Computed values

According to RPBE on r2SCAN geometries, Nb migration by the vacancy mechanism in Mo3Si (Pm-3n) (on Mo's site, paired with a vacancy of Mo, rich limits set by the pure elements or spontaneous vacancies, ignoring other compounds) (remark: the same calculation in r2SCAN missed its lab check; diffusion in real samples may be far faster) has an activation energy of diffusion with equilibrium vacancies, Mo-rich of 5.03 eV and an activation energy of diffusion with equilibrium vacancies, Si-rich of 4.62 eV.